Simulation summary

MgZr5P6 (C2/m) was studied in DFT-r2SCAN, where its C44 equals 101 GPa, its C55 equals 102 GPa, its C66 equals 79.4 GPa, its C15 equals -35.4 GPa, its C25 equals 36.8 GPa and its C35 equals -0.5 GPa. Within r²SCAN+rVV10, C₁₃H₁₂Br₂N₄OPb (P-1) is found to have a C24 of -10.9 GPa, a C25 of 2.6 GPa, a C26 of -4.6 GPa, a C34 of -12.5 GPa, a C35 of 1.4 GPa and a C36 of -0.5 GPa. the Mg-In-Al compound Mg₁₅In₄Al (P4/mmm) was studied in DFT-r2SCAN, where its C11 equals 72.7 GPa, its C12 equals 32.2 GPa, its C13 equals 31.5 GPa, its C33 equals 73.6 GPa, its C44 equals 26.5 GPa and its C66 equals 25.9 GPa. Within DFT-r2SCAN, Ag₂TiF₈ (silver titanium fluoride) (P-3m1) (remark: elastically unstable) is found to have a C11 of 72.1 GPa, a C12 of 120 GPa, a C13 of 34.6 GPa, a C33 of 220 GPa, a C44 of 11.8 GPa and a C14 of 0.8 GPa. Y₂Nb₂GeSi (P4mm) was studied in DFT-r2SCAN, where its C11 equals 155 GPa, its C12 equals 122 GPa, its C13 equals 55.8 GPa, its C33 equals 186 GPa, its C44 equals 70.3 GPa and its C66 equals 105 GPa. cotunnite-type CaH2 (Pnma) was studied in DFT-r2SCAN, where its C44 equals 29.3 GPa, its C55 equals 38.6 GPa and its C66 equals 35.9 GPa. CuWO₃F₂ (P2₁/m) was studied in DFT-r2SCAN, where its C44 equals 86.0 GPa, its C55 equals 44.4 GPa, its C66 equals 39.3 GPa, its C15 equals -14.1 GPa, its C25 equals -3.9 GPa and its C35 equals -40.3 GPa. Within DFT-r2SCAN, SrAl₃Ge₃ (strontium aluminum germanide) (R-3) is found to have a C15 of -10.6 GPa.